DFT results

Ba3Fe2TeO9 in P63mc | DFT-r2SCAN | magnetic moment per atom 0.0 μB/atom
MnFeTe2, two-dimensional (2D) nanosheet | DFT-PBE | magnetic moment per atom 0.9 μB/atom